First-principles data

FeBi₂F₈ (space group C2/m, no. 12) (+0.5% (001) biaxial strain) was studied in HSE06, where its distance from Bi to its farthest first-shell neighbor equals 2.831 Å and its strain along the (001) plane normal equals -0.518 %.
Within r²SCAN, parkerite-type Pd₃Bi₂Se₂ (under uniaxial strain of -0.75% in the [001] direction) is found to have a distance from Bi to its farthest first-shell neighbor of 3.067 Å and a mean transverse normal strain of 0.285 %.
BiSe2 (space group P-1) (at 3 GPa) was studied in rVV10, where its distance from Bi to its farthest first-shell neighbor equals 3.325 Å and its volume strain ε_V equals -9.541 %.
Li12As2BiP (space group Imm2) (-3.6% uniaxial strain along [010]) was studied in r²SCAN, where its distance from Bi to its farthest first-shell neighbor equals 2.923 Å and its mean transverse normal strain equals 0.088 %.